Crystal	Case	Functional	Remark	Site spin magnetisation (Voronoi-cell integration) [electrons]	p contribution to the site's PAW-sphere spin magnetisation [electrons]
monoclinic HfO₂	pair made of a La dopant on a Hf site and a La dopant on a Hf site, charge -1, spin 1/2, about C1 symmetry, nucleus: La with 7 O at 2.24 to 2.44 Å, part of the defect, 4.36 Å from the atom with the most spin	hybrid DFT (HSE06)	this charge is never the stable one	0.002	0.001